DFT results

Crystal, Symmetry, Case, Functional, Result, measured
La₃AsS₂, No. 71, -, "phonons alone in r²SCAN, at 300 K", "r2SCAN electron mean free path at room temperature, including any spin-orbit correction 9.0 nm; phonon-limited electrical resistivity at room temperature 18.07 μΩ-cm", -
Hf(SO₄)₂, No. 62, -, r²SCAN+rVV10, volume 11 Å³/atom, -
CaCu₂O₄, No. 88, -, r²SCAN+rVV10, total magnetic moment per atom 0.0 μ_B/atom, -
B33 ZrPd(111), -, -, r²SCAN+rVV10, surface energy γ 1.9 J m⁻², -
Mg₂Ag₆Sb, No. 136, -, r2SCAN, E_f -0.1 eV atom⁻¹, -
MgHg₂CdSe₄, No. 121, -, DD-r²SCANH with spin-orbit coupling, minimum direct energy gap less the fundamental gap with the dielectric-dependent hybrid DD-r²SCANH 0.00 eV, -
MgHfO₃, No. 161, -, r2SCAN, "largest eigenvalue of κ_lat (r2SCAN, phonon BTE, T = 300 K) 13.55 W/m·K", -
cubic CdS, No. 216, -, r²SCAN+rVV10, modulus of rigidity (G) 16 GPa; Young's modulus 44 GPa, "CdS (hexagonal, P63mc): shear modulus = 15 GPa (293 K, polycrystal average from single-crystal data), Young's modulus = 42 GPa (polycrystal, 293 K)"
TiV₂O₄, No. 65, temperature: 300, r²SCAN+U, r2SCAN+U BTE 4ph share of heat-carrying phonon scattering at room temperature 12.8 %; mean free path at which the normalized cumulative κph reaches 0.5 at room temperature in r²SCAN+U BTE calculations 21.5 nm, -
Ca₄Al₆CrO₁₆, No. 82, -, r2SCAN, modulus of rigidity (G) 33 GPa; Young's modulus 86 GPa, -
Zn4SeS3, Pmn21, -, r2SCAN, E_f -0.9 eV atom⁻¹, -
Ca₂CuSi, No. 38, -, r2SCAN, B0 48 GPa, -